Computed values

formula  system  theory  remark  result
surface reaction Ru(C2H5)_ads → Ru(C2H4)_ads + H_ads on single-crystal Ru(10-15)  -  harmonic transition-state theory on RPBE//rev-vdW-DF2  the barrier may be too low, as DFT didn't follow the whole path  log10 of the forward rate coefficient in s⁻¹ at 200 °C 12.9; log10 of the forward rate coefficient in s⁻¹ at 300 °C 13.1; log10 of the forward rate coefficient in s⁻¹ at 400 °C 13.1; log10 of the reverse reaction rate per site in s⁻¹ at unit coverages and 300 °C 8.8
N substituting for the Si atom at a dangling-bond site (three Si back bonds) near the HfO2/Si(001) interface  0.7 Å into the silicon from its lower (001) interface with HfO2 (interface 2)  r2SCAN  one site in one model; not checked against measurements  passivation reaction energy (negative if exothermic) exchanging atoms with N2 molecules and Si (Fermi level at mid-gap of Si) -0.45 eV
an O vacancy near the interface of HfO2/SiO2 on Si(001)  0.2 Å into the Si from interface 4, the lower (001) face of Si against SiO2, at a site bonded to 2 Si  HISS  one site in one model; shallow levels aren't counted  Fermi-level-independent charge state within the band gap of Si 0.00 e
B3-type Al0.67Sc0.33N with Ga at 16.7% cation-site occupancy  unstressed, disorder represented by a single Al24Sc16Ga8N48 quasirandom cell  HSE06 on r2SCAN+rVV10 geometries  not checked against measurements  E_VBM − E_VBM(wurtzite), aligned at the anions -0.18 eV; LUMO level relative to the wurtzite phase's LUMO, aligned at the anions -0.67 eV